Simulation summary

Zr2Mo2S7Br (Cm), far pair by PBE+D3(BJ) -> shortest Br–Br distance 6.287 Å